Calculated properties

1. Zn(C$_2$H$_5$)F on Mo(110): rev-vdW-DF2 (remark: some starts fell apart, so it may be short-lived) intramolecular C–C bond length of the adsorbed species 1.52 Å, zinc–fluorine bond length in the adsorbate 2.24 Å
2. amorphous gallium-zinc oxide (5:1 Ga:Zn), Ga atom (bonded to 5 O; 2.41 Å from the defect) at interstitial H (charge -1; as a hydroxyl; nearest metals Ga at 2.4 Å, Ga at 2.4 Å, Zn at 2.9 Å, Ga at 2.9 Å and Ga at 3.3 Å): LAK on r²SCAN geometries (remark: such values missed their lab check; a learned potential made the glass; metals trap two of the electrons, and in HSE06 such forms are almost never as stable as charge +1) C_Q(⁷¹Ga) 17.5 MHz
3. aqueous [In(CHN4)(H2O)5]²⁺, octahedral, singlet, ligand bound by 1 ring N; ligand, in any protonation state: tetrazolate: B3LYP-D4/C-PCM with no outer waters length of the O–H bond to the most positive H atom 0.974 Å, zero-point vibrational energy (ZPVE) 421.3 kJ/mol, number of atoms directly bonded to the indium atom 6
4. amorphous SiO2 with 2.1 OSiMe3 and 2.1 OH per nm², surface C atom (bonded to 3 H, and to O of the adsorbate; 1.9 Å below the adsorbate-free surface's top heavy atom) beside reacted RuO4 (turned into CH3O4Ru (with CH3 from the slab, on Si)), coverage 0.69 per nm²: r²SCAN+rVV10 (remark: one small patch, and a learned potential made the glass; the surface is metastable, as it has a lower form; other products may be lower) C–H bond length 1.09 Å, C–O(ads) bond length 1.42 Å